Simulation summary

MgSr$_5$N$_2$Sb$_2$ (space group I4/mmm, No. 139) by DFT-r2SCAN (remark: doubtful: the cell and its end members may not have kept one structure) → energy of mixing ΔE$_{mix}$ (reference states: Sr$_3$NSb and Mg$_3$NSb, both in space group Pm$\bar{3}$m) 13.34 meV per atom
Mg$_3$Sr$_3$N$_2$Sb$_2$ (space group Fmmm, No. 69) by PET-OMat-S+D3(BJ) (machine-learned potential) (remark: doubtful: the cell and its end members may not have kept one structure) → energy of mixing ΔE$_{mix}$ (reference states: Sr$_3$NSb and Mg$_3$NSb, both in space group Pm$\bar{3}$m) 69.26 meV per atom
Mg$_2$SrNSb (space group P4/mmm, No. 123) by N12 (remark: doubtful: the cell and its end members may not have kept one structure) → energy of mixing ΔE$_{mix}$ (reference states: Sr$_3$NSb and Mg$_3$NSb, both in space group Pm$\bar{3}$m) 101.8 meV per atom
Mg$_5$SrN$_2$Sb$_2$ (space group I4/mmm, No. 139) by DFT-PBEsol (remark: doubtful: the cell and its end members may not have kept one structure) → energy of mixing ΔE$_{mix}$ (reference states: Sr$_3$NSb and Mg$_3$NSb, both in space group Pm$\bar{3}$m) 58.40 meV per atom